LiTaRhTl (F-43m) by DFT-PBEsol -> a-axis lattice constant 6.317 Å, theoretical density 13.05 g cm⁻³, average nearest-neighbor distance 2.735 Å
Ir2CoMoTi2Si3 (Amm2) by MACE-MPA-0 (machine-learned potential) -> volume per atom 13.8 Å³ per atom